According to LDA, Co3Ti3GeSi2 in P-6 (+3% axial strain along [0001] at fixed cross-section) has a density of states within about 0.2 eV of the Fermi level of 0.734 states/eV per atom.